{"formula": "WNbSi₄", "sg": "P4/mmm, no. 123", "xc": "PBEsol", "remark": "doubtful", "c-axis Drude plasma frequency [eV]": 2.284}